According to r2SCAN+rVV10, the reaction [C5H7O2]* + MoF6 → F* + [C5H7O2]MoF5* at a full inhibitor layer of acetylacetone (enol) (bound by Hacac → C5H7O2* + ½ H2; 2.7 per nm²) on bare tungsten(110) (1.48 nm² periodic slab model) (remark: not checked against measurements) has a reaction energy to the adsorbed products, relative to the separated reactants of -0.66 eV.
According to RPBE//rev-vdW-DF2, the reaction Al(CH2CHCH2)(N(CH3)2)2* → Al(CH2CHCH2)(N(CH3)2)* + N(CH3)2* on Al/Rh-terminated RhAl(110) (remark: this method puts whole depositions too far uphill) has a reaction energy with each species adsorbed separately of 0.15 eV.
According to optB88-vdW//r2SCAN+rVV10, the reaction N-H* + SiCl4 → N-SiCl3* + HCl on amorphous Si2N2O with 1.7 NH2, 3.4 OH and 3.4 NH per nm² (1.18 nm² cell) (remark: not checked against measurements; its edge-sharing tetrahedra may be unusually reactive; one patch of a glass that a learned potential made; the adsorbed by-product has given its proton to another atom; the slab has a lower form) has a reaction energy to the adsorbed products, relative to the separated reactants of -1.01 eV and an E$_{des}$ of the gaseous product of 0.84 eV.
At the RPBE//rev-vdW-DF2 level, the reaction Ni(tmeda)Cl* + AlH(CH3)2Cl* → NiH(tmeda)Cl* + Al(CH3)2Cl* on Al/Ni-terminated NiAl(110) (tmeda: tetramethylethylenediamine) (remark: this method puts whole depositions too far uphill) shows a reaction energy with each species adsorbed separately of -0.73 eV.
At the rev-vdW-DF2 level, the reaction Mo(Cp)* + H* → Mo* + CpH* on Si-terminated hexagonal MoSi2(10-11) (remark: this method puts whole depositions too far uphill) shows a reaction energy with each species adsorbed separately of 1.93 eV.
According to optB88-vdW//rev-vdW-DF2, the H-transfer step from adsorbed CH$_3$CH$_2$C(O)CHCHCHCH to the Co(0001) surface, CH$_3$CH$_2$C(O)CHCHCHCH* → CH$_3$CH$_2$C(O)CCHCHCH* + H* (remark: not checked against measurements) has a reaction energy with each species adsorbed separately of -0.08 eV.
According to rev-vdW-DF2, the bond-breaking step that turns adsorbed SiI$_3$CH$_2$CHCH$_2$ into adsorbed SiI$_2$CH$_2$CHCH$_2$ plus iodine adatom on Ni/Si-terminated NiSi(111) (remark: not checked against measurements) has a reaction energy with each species adsorbed separately of -1.77 eV.
At the rev-vdW-DF2 level, the reaction OH* → H* + O* on Mo/N-terminated β-Mo2N(001) (remark: not checked against measurements) shows a reaction energy with each species adsorbed separately of -0.36 eV.
According to r2SCAN+rVV10//rev-vdW-DF2, C$_2$H$_4$* + O* → CH$_2$CH* + OH* on Pt(111) (remark: not checked against measurements) has a reaction energy with each species adsorbed separately of 0.07 eV.
At the RPBE//rev-vdW-DF2 level, SiCl$_2$F$_2$* → SiClF$_2$* + Cl* on the Si-terminated C54-TiSi$_2$(111) surface (remark: not checked against measurements) shows a reaction energy with each species adsorbed separately of -0.15 eV.
According to rev-vdW-DF2//r2SCAN+rVV10, the etch step (*Si)2SiCl2 + F2(g) → (*Si)SiCl2F + *SiF (F2 breaking the Si-Si back bond; once the site has reacted with 1 Cl2) on Si(111), with one Cl on each top Si atom (1.15 nm² cell) (remark: not checked against measurements; an adsorbed atom starts beneath the surface; includes the strain of a crowded layer; other bonds change too) has a reaction energy with the separated reactants as the zero of energy of -7.19 eV.
At the rev-vdW-DF2//r2SCAN+rVV10 level, the reaction Hf(OiPr)4 → C12H27HfO4* + H* (by C-H scission, with the H going to the surface's N; Hf(OiPr)4 = tetraisopropoxohafnium) on clean TiN(100) (1.78 nm² periodic slab model) (remark: not checked against measurements) shows a reaction energy to the adsorbed products, relative to the separated reactants of -2.25 eV.
At the optB88-vdW//rev-vdW-DF2 level, CH$_3$OH* + F* → CH$_3$O* + HF* on Mo(110) predosed to 7.1 F per nm² (periodic surface cell of 1.12 square nanometres) (remark: not checked against measurements; the layer rearranges into a higher form than its reference, and a lower one may exist; an adsorbed state may be short-lived) shows a reaction energy with each species adsorbed separately of 0.07 eV.
According to optB88-vdW//r2SCAN+rVV10, the reaction TiCl4 → TiCl3* + Cl* at a full inhibitor layer of butanethiol (bound by BuSH → C4H9S* + ½ H2; 5.7 per nm²), less one molecule per cell, on bare ruthenium(0001) (1.57 nm² periodic slab model) (remark: not checked against measurements; the inhibitors move aside, over an unknown barrier) has a reaction energy to the adsorbed products, relative to the separated reactants of -0.77 eV.
At the r2SCAN+rVV10//rev-vdW-DF2 level, the H-transfer step from adsorbed CH$_2$CO to the Rh(111) surface, CH$_2$CO* → CHCO* + H* (remark: not checked against measurements; the slab's lower magnetic state isn't used) shows a reaction energy with each species adsorbed separately of -0.14 eV.
At the r2SCAN+rVV10 level, the reaction Ru(PhEt)(Et-chd) → Ru(PhEt)* + Et-chd (Ru(PhEt)(Et-chd) = (1-ethyl-1,4-cyclohexadiene)(ethylbenzene)ruthenium) on non-crystalline Al$_2$O$_3$ with 7.2 surface OH groups per square nanometer (1.11 nm² periodic slab model) (remark: not checked against measurements; one patch of a glass that a learned potential made; the slab has a lower form) shows an energy of the separated products relative to the separated reactants of 1.70 eV.
At the rev-vdW-DF2 level, MoOCl$_4$(a) → MoOCl$_3$(a) + Cl(a) on the Si-terminated (110) face of Mo$_3$Si (remark: this method puts whole depositions too far uphill) shows a reaction energy with each species adsorbed separately of -0.45 eV.
At the rev-vdW-DF2 level, the elementary step CpAl(N(CH$_3$)$_2$)2* → CpAl(N(CH$_3$)$_2$)* + N(CH$_3$)$_2$* over IrAl(110) with mixed Al/Ir termination (remark: this method puts whole depositions too far uphill) shows a reaction energy with each species adsorbed separately of 0.05 eV.
According to rev-vdW-DF2, the reaction Al(CH3CH(CH3)O)(CH3)2* → Al(CH3CH(CH3)O)(CH3)* + CH3* on Al-terminated γ-TiAl(110) (remark: this method puts whole depositions too far uphill) has a reaction energy with each species adsorbed separately of 0.04 eV.
According to optB88-vdW//rev-vdW-DF2, the reaction NiH(tmeda)Cl* + H* → Ni(tmeda)Cl* + H2* on Ni(111) (tmeda: tetramethylethylenediamine) (remark: this method puts whole depositions too far uphill) has a reaction energy with each species adsorbed separately of 0.77 eV.
According to rev-vdW-DF2, the bond-breaking step that turns adsorbed CH$_3$CH(CH$_3$)NCCH into adsorbed CH$_3$C(CH$_3$)NCCH plus hydrogen adatom on Co/Si-terminated CoSi(100) (remark: not checked against measurements) has a reaction energy with each species adsorbed separately of 0.66 eV.
According to RPBE//rev-vdW-DF2, cyclo[CH(SiH$_2$)CHCHCHCH]* -> (Cp)* + SiH$_2$* on Si-terminated TaSi$_2$(10$\bar{1}$2) (remark: not checked against measurements) has a reaction energy with each species adsorbed separately of 0.14 eV.
According to HSE06-D3(BJ)//r2SCAN+rVV10, the reaction O-H* + Ru(EtCp)2 → O-Ru(EtCp)* + EtCpH (Ru(EtCp)2 = bis(ethylcyclopentadienyl)ruthenium) on beta-Si$_3$N$_4$ (0001) with 6.0 OH and 6.0 NH groups per nm² (1.50 nm² periodic slab model) (remark: not checked against measurements; the slab has a lower form) has a reaction energy to the adsorbed products, relative to the separated reactants of 0.81 eV, an energy of the separated products relative to the separated reactants of 2.03 eV, a ΔE$_{rxn}$ (separated reactants → separated products, surface annealed) of 1.89 eV and an E$_{des}$ of the gaseous product of 1.22 eV.
At the rev-vdW-DF2//r2SCAN+rVV10 level, the reaction O-H* + Ru(EtCp)(dmpd) → O-Ru(EtCp)* + Hdmpd (Ru(EtCp)(dmpd) = (2,4-dimethylpentadienyl)(ethylcyclopentadienyl)ruthenium) at a full inhibitor layer of bis(dimethylamino)dimethylsilane (bound by SiMe2(NMe2)2 + H* → SiC4H12N* + C2H7N; 2.1 per nm²), less one molecule per cell, on non-crystalline SiO$_2$ with 4.1 surface OH groups per square nanometer (1.45 nm² periodic slab model) (remark: not checked against measurements; one patch of a glass that a learned potential made; the reference layer relaxed to a lower form; the slab has a lower form) shows a reaction energy to the adsorbed products, relative to the separated reactants of 0.22 eV and an energy of the separated products relative to the separated reactants of 1.28 eV.